Computed values

With DFT (r2SCAN), we obtain for PdPt2Sb2 in R-3m a bulk modulus B of 136 GPa.
Calculations on cesium rubidium neptunium oxide (Cs2Rb3NpO6) in #12 with DFT (r2SCAN) yield a m*_DOS (electrons) of 37 m_e, a 300 K effective density of conduction-band states N_C of 5.6e+21 per cm³, an energy separation between the two lowest conduction bands of 0.90 eV, an effective hole mass of 3.4 m_e, a valence-band density-of-states effective mass of 6.1 m_e and an effective density of states for holes at T = 300 K of 3.7e+20 per cm³.